First-principles data

Compound	Space group	System	Method	Remark	Ionization potential (IP) [eV]
KGeTe3 (001) surface	P-1, #2	6.5 Å slab	HSE06	-	3.91
GaAlAsSb (010) surface	Pmm2, #25	10.5 Å slab	HSE06	-	5.09
B2 CsH (110) surface	-	7.9 Å slab	PBEsol	-	2.78
Bi2SO6 (001) surface	C2/c, #15	7.8 Å slab	PBEsol	-	6.04
Sn5STe4	R-3m	(11-20) surface, 6.6 Å film	LDA	-	4.62
YInSe3 (100) surface	P2_1/m, #11	13.9 Å slab	r2SCAN	-	5.86
MgCdZn3Te5	-	slab cut parallel to the (010) plane, ~9 Å thick, indexed on the ordered crystal's axes, outermost Te replaced by O	r2SCAN	-	5.39
Ga3TeSeS	-	aluminum incorporated on the gallium sublattice (next to 1 Ga, 1 S and 2 Te) in a sheet, with 8.33% aluminum	PBEsol	doubtful	5.23
NaAuI3 (010) surface	C2/m, #12	8.1 Å slab	PBEsol	-	6.27
RbNa2AuO2 (001) surface	Pnnm, #58	10.1 Å slab	HSE06	-	3.80
Zn5SSe3Te (11-20) surface	R3m, #160	8.0 Å slab	r2SCAN	-	5.81
TiSn4S9Se	Cm, #8	two-dimensional (2D) nanosheet, N = 2 layers	r²SCAN+rVV10	-	6.41
MgZn4Se4Te (010) surface	Imm2, #44	8.2 Å slab	HSE06	-	6.00
GaSe	-	two-dimensional (2D) nanosheet	PBEsol	-	5.53
Hf2ZrTiSe8	-	two-dimensional (2D) nanosheet	r2SCAN	-	5.82
Ge-III (100) surface	-	film thickness: 14.8 Å, termination: H	rMS-RPBEl	-	4.79
SrBiSe2F	P4/nmm, #129	two-dimensional (2D) nanosheet, N = 2 layers	HSE06+D3	-	5.43
GaAl2PSb2	Imm2	(100) surface, 8.4 Å film	HSE06	-	5.50
Ga3Al2P2Sb3	R3m	(11-20) surface, 8.3 Å film	vdW-DF2	-	5.20
Sc2Zn2O5 (10-10) surface	P-3m1, #164	11.0 Å slab	r²SCAN+D3(BJ)-ATM	-	5.92
LiLuSTe (11-20) surface	P3m1, #156	8.2 Å slab	HISS+SOC	-	5.95
2H-VSe2	P63/mmc	sheet, 3 layers	r²SCAN+D3(BJ)-ATM	-	5.57
Mg2Zn2Se3Te (010) surface	Cm, #8	10.4 Å slab	r²SCAN+D3(BJ)	-	6.02
CsHSe	R3m	(11-20) surface, 11.2 Å film	HLE17	-	5.37
Ca3SiO4Br2	P-1	(010) surface, 14.6 Å film	HSE06	-	6.93
monoclinic EuI2 (001) surface	-	7.7 Å slab	HSE06	-	5.55
vacancy-ordered double perovskite K2TiCl6 (111) surface	Fm-3m, #225	16.9 Å slab	r²SCAN+rVV10	-	7.02
BaNiO2	-	slab cut parallel to the (100) plane, thickness ~14 Å, S replacing the outermost O atoms	vdW-DF-cx	doubtful	3.60
Li2CaI4	C2/m	(110) surface, 17.3 Å film	LAK	-	6.74
Ba2CuP2O8 (001) surface	C2/m, #12	13.2 Å slab	HISS	not the ground state	7.36
Cd2Zn3Se2Te3 (010) surface	Cm, #8	6.4 Å slab	PBEsol	-	5.38
In3Ga2As5 (100) surface	C2, #5	14.0 Å slab	LDA	-	4.63